Within r²SCAN, Fe3B7O13I (space group R3c) is found to have a maximum atomic magnetic moment μ_max of 3.33 Bohr magnetons, a Js of 0.00 T and a lowest energy among non-FM spin configurations, referenced to FM of -23 meV per magnetic atom. Fe2Th2Ge2N (space group C2/m) was studied in r²SCAN, where its maximum atomic magnetic moment μ_max equals 2.60 Bohr magnetons, its Js equals 0.49 T, its abs(P(EF)) equals 51 % and its lowest energy among non-FM spin configurations, referenced to FM equals 6 meV per magnetic atom. Within r²SCAN, V3Te4 (space group C2/m) (remark: the magnetic order is undecided) is found to have a maximum atomic magnetic moment μ_max of 2.31 Bohr magnetons, a Js of 0.48 T, an abs(P(EF)) of 98 % and a lowest energy among non-FM spin configurations, referenced to FM of 1 meV per magnetic atom. VNiLiO4 (space group Imma) was studied in r2SCAN+U, where its maximum atomic magnetic moment μ_max equals 1.68 Bohr magnetons, its Js equals 0.00 T and its lowest energy among non-FM spin configurations, referenced to FM equals -3 meV per magnetic atom. Within r2SCAN+U, Cr6O11 (space group P-1) is found to have a maximum atomic magnetic moment μ_max of 2.17 Bohr magnetons, a Js of 1.00 T, an abs(P(EF)) of 100 % and a lowest energy among non-FM spin configurations, referenced to FM of 21 meV per magnetic atom. Mo2CuO7 (space group P2/c) was studied in r²SCAN, where its maximum atomic magnetic moment μ_max equals 0.70 Bohr magnetons, its Js equals 0.00 T and its lowest energy among non-FM spin configurations, referenced to FM equals -14 meV per magnetic atom. Sn15Fe48Mg (space group Fmm2) was studied in r²SCAN, where its maximum atomic magnetic moment μ_max equals 2.81 Bohr magnetons, its Js equals 1.64 T, its abs(P(EF)) equals 21 % and its lowest energy among non-FM spin configurations, referenced to FM equals 36 meV per magnetic atom. RuAu8Cs8I15Br8 (space group P1) was studied in r2SCAN+rVV10 (remark: the magnetic order is undecided), where its maximum atomic magnetic moment μ_max equals 2.66 Bohr magnetons, its Js equals 0.03 T, its abs(P(EF)) equals 15 % and its lowest energy among non-FM spin configurations, referenced to FM equals 0.0 meV per magnetic atom.